| Crystal | Space group | Theory | Formation energy [eV per atom] | measured |
|---|---|---|---|---|
| Ta-Mo compound TaMo3 | P4/mmm, tetragonal | DFT-PBEsol | -0.12 | - |
| GeNb3C3Sn | Amm2, orthorhombic | DFT-r2SCAN | 0.30 | - |
| Ni6TaSb | Cmmm | DFT-r2SCAN | -0.18 | - |
| AlAs | P42/mnm | SCAN+rVV10 | -0.50 | AlAs (F-43m): formation enthalpy = -27.8 kcal/mol (298 K) |
| K3NbO4 | I4/mmm | optB88-vdW | -2.13 | - |
| CaAgPO4 | I-4, tetragonal | DFT-PBEsol | -2.16 | - |
| CaSiP2 | I-42d | DFT-PBEsol | -0.69 | - |
| Ba2F2ClBr | P4mm | PET-MAD-S 1.6 (machine-learned potential) | -3.59 | - |
| Ta-Sn compound TaSn | P6/mmm, hexagonal | PET-OMat-S (machine-learned potential) | 0.04 | - |
| Cd3S2Se | P63mc | BEEF-vdW | -0.66 | - |
| SrCa4S5 | C2/m | DFT-r2SCAN | -2.47 | - |
| Ba2AgN | R3m | PET-MAD-S 1.6+D3(BJ) (machine-learned potential) | -0.46 | - |